First-principles data

* hexagonal Y2Ni12Si7 in P-6, no. 174: r²SCAN volumetric mass density 6.78 g cm⁻³, energy relative to competing phases 13 meV/atom, E_coh 5.28 eV/atom, density of states at the Fermi level 0.41 per eV per atom
* Tb2PdAg in Fm-3m: r²SCAN volumetric mass density 9.81 g cm⁻³, energy relative to competing phases 36 meV/atom, density of states at the Fermi level 0.69 per eV per atom
* Li4Ni3Ti5O16 in Cm, (010) surface: r²SCAN+U+rVV10 surface energy γ 1.44 J m⁻²
* triclinic Ag8InGa7Se8S8 in P1, no. 1, (2 -1 0) facet: r²SCAN surface energy γ 0.40 J m⁻²
* orthorhombic SrGe2O5 in Cmce, no. 64: r²SCAN volumetric mass density 5.68 g cm⁻³, energy relative to competing phases 19 meV/atom, E_coh 5.21 eV/atom
* rhombohedral Fe7Al3 in R-3m, no. 166, (0001) facet, slab: large: RPBE O adsorption energy (RPBE) -0.855 eV
* Ca2Ni4Ge3P in P4mm: r²SCAN bulk modulus B_0 102 GPa
* hexagonal LuAgGe in P-62m, no. 189: r²SCAN volume 19.6 Å^3/atom
* Fe4Ni in I4/m: r²SCAN ΔH_f -0.05 eV/atom
* rhombohedral PrFe3(BO3)4 in R32, no. 155: r²SCAN+U ΔH_f -2.48 eV/atom
* tetragonal Al2SiS in I-42d, no. 122, (1 1 0) facet: r²SCAN ionization energy 5.31 eV
* cubic In4SiS4 in Pa-3, no. 205: r²SCAN shear modulus 20 GPa, modulus of elasticity in tension 50 GPa